First-principles data

Within DFT (r2SCAN), an O atom (bonded to 2 In and 2 Zn; 2.81 Å from the defect) at interstitial H (charge -1; as a hydroxyl; nearest metals Zn at 2.2 Å, Zn at 2.3 Å, In at 2.5 Å, In at 2.6 Å and In at 2.7 Å) in amorphous InGaZnO₄ cooled from the melt at 270 K/ps (remark: such values missed their lab check; a learned potential made the glass; metals trap two of the electrons, and in HSE06 such forms are almost never as stable as charge +1; includes a lasting rearrangement of the glass) is found to have a ¹⁷O quadrupole coupling C_Q (eQV_zz/h) of -1.69 MHz and an asymmetry parameter η of the electric field gradient tensor of 0.88.